Compound & System & Functional & Remark & Result \\
\hline
Ge(110)-Cl surface & reaction SiH4(g) + Cl* → H* + SiH3Cl(g) (exchange with a surface group; the two bonds swap partners) at a surface Ge atom, 1.36 nm² cell & r2SCAN+rVV10 & not checked against measurements; includes the strain of a crowded layer & forward reaction barrier from the adsorbed state 1.84 eV; apparent barrier referenced to separated reactants 1.64 eV; E$_{a}$,rev (from adsorbed products) 2.52 eV; ΔE‡_overall, largest rise from any state to a subsequent one, desorption step included 1.84 eV \\
a 5-atom Au cluster on Ta(110) & lowest flat-lying form & r2SCAN+rVV10 & - & shortest Au-Au distance in the cluster 2.85 Å; shortest distance to a surface Ta atom 2.68 Å; q$_{B}$(cluster) -3.36 e; net spin magnetization of the cluster by Hirshfeld partitioning 0.0 μB; adhesion energy of the cluster to the support, without cluster relaxation energy (positive = attractive) 17.82 eV \\
a-SiCN:H (21 at.% H, Si$_{46}$N$_{32}$C$_{26}$H$_{28}$) & one H2O molecule & transition-state theory on r2SCAN+rVV10 & not checked against measurements; the glass is a bond-switching model; may hold only below about 10^1 Pa; for the intact gas, which may also react with the glass; may be too low, as a cell with no path isn't counted; uncertain by an order of magnitude or more; a real film may be far more permeable; in some cells a lower path may be missing & base-10 logarithm of the dilute-gas permeability P in mol/(m s Pa) at 25 °C, median across 4 cells -32.9 \\
4H-polytype SiC(11$\bar{2}$0) otherwise covered by H & reaction H(g) + Cl* → HCl(g) (abstraction by a radical) at a surface Si atom, a neighbouring C bears H, 1.07 nm² cell & r2SCAN+rVV10 & - & Bader atomic charge Q(Si) of the reacting atom in the transition-state structure 2.57 e; Bader atomic charge Q(Cl) of the reacting atom in the transition-state structure -0.53 e; Bader atomic charge Q(H) of the reacting atom in the transition-state structure 0.08 e \\